DFT results

crystal, space group, case, theory, result
V7Tc7Ni3Al4B14, Amm2, -, DFT-r2SCAN, net magnetic moment μ 0.00 μB/atom
Mn3GeTe, "P4/nmm, no. 129", -, r²SCAN+rVV10, maximum local magnetic moment 4.02 Bohr magnetons; saturation magnetization 0.00 T; energy advantage of parallel spin alignment over the best alternative arrangement -312 meV per magnetic atom
Ag26W7O34, "C2, no. 5", -, DFT-HSE06, computed smallest direct gap 2.32 eV; computed band gap with SOC 2.29 eV; ρ 6.02 g cm⁻³; energy relative to competing phases 21 meV per atom
Sc2MgGeP4, "Pm, no. 6", -, r²SCAN+rVV10, volume per atom 20.1 Å3/atom
ordered GaAs0.8P0.2, "C222_1, no. 20", -, r²SCAN+rVV10, ρ 5.13 g cm⁻³; energy relative to competing phases 4 meV per atom; cohesive energy 3.55 eV per atom
Mo2SiO7, "P1, no. 1", -, r²SCAN+rVV10, computed E_gap 0.00 eV
Al2NbO5, P21/c, -, r²SCAN+rVV10, net magnetic moment μ 0.00 μB/atom
Be4MnO5, R3m, -, r²SCAN+U, formation enthalpy -2.72 eV per atom
PtV4N3, "P6_3/mmc, no. 194", -, DFT-r2SCAN, formation enthalpy -1.04 eV per atom
Sr2TiF6, "Cmcm, no. 63", -, r²SCAN+U, computed E_gap 2.35 eV
YTi3Mo2Fe12, "P-62m, no. 189", (10-10) slab, DFT-r2SCAN, E_surf 2.21 J m⁻²
SrAu4S3, Ibam, -, DFT-r2SCAN, volume per atom 23.5 Å3/atom
MgAl2TiO6, "Pna2_1, no. 33", -, DFT-r2SCAN, formation enthalpy -3.27 eV per atom
In33As28S7, "R3, no. 146", -, r²SCAN+rVV10, formation enthalpy -0.41 eV per atom
Hg3BeS4, "P3_1, no. 144", -, r²SCAN+rVV10, volume per atom 22.0 Å3/atom
Cu3As2, "Ibam, no. 72", -, r²SCAN+rVV10, net magnetic moment μ 0.00 μB/atom
ordered Hg0.5Cd0.5Se, "I-42d, no. 122", (102) slab, r²SCAN+rVV10, E_surf 0.39 J m⁻²
MoPNSe3, "Pm, no. 6", -, r²SCAN+rVV10, ρ 4.91 g cm⁻³; energy relative to competing phases 64 meV per atom; cohesive energy 4.19 eV per atom
LiGaP4O12, "Pbcn, no. 60", -, r²SCAN+rVV10, ρ 2.84 g cm⁻³; energy relative to competing phases 8 meV per atom; cohesive energy 5.31 eV per atom
RuO(NO3)2, "Immm, no. 71", -, r²SCAN+rVV10, formation enthalpy -0.50 eV per atom
Fe2InO4, "Cm, no. 8", -, r²SCAN+U, net magnetic moment μ 0.33 μB/atom
YMn3O5, "R3m, no. 160", -, DFT-r2SCAN, bulk modulus B 146 GPa
CoPd5Si3, "Amm2, no. 38", -, DFT-r2SCAN, ρ 8.99 g cm⁻³; cohesive energy 4.90 eV per atom; DOS at EF 0.134 per eV per atom
Sc2WO5, "Pbca, no. 61", -, DFT-r2SCAN, net magnetic moment μ 0.00 μB/atom
CaMn2Co5, "P6_3/mmc, no. 194", -, DFT-r2SCAN, volume per atom 14.1 Å3/atom
SnSe3, "C2, no. 5", -, r²SCAN+rVV10, formation enthalpy -0.32 eV per atom
Ca2La3RuPb3, "P6_3/mcm, no. 193", -, DFT-r2SCAN, formation enthalpy -0.66 eV per atom
SrCaFe2As3P, Pm, -, DFT-r2SCAN, volume per atom 20.6 Å3/atom
Y4MgFe, "F-43m, no. 216", (100) slab, DFT-r2SCAN, E_surf 1.05 J m⁻²
Ni3Ga2As, "P-6m2, no. 187", "(11-21) slab, spin-restricted", DFT-r2SCAN, E_vac − EF 4.67 eV
Sc3NiC4, "Immm, no. 71", "(110) slab, spin-restricted", DFT-r2SCAN, E_surf 1.85 J m⁻²
LaSc2NbS6, "P2_1/c, no. 14", -, r²SCAN+rVV10, volume per atom 21.3 Å3/atom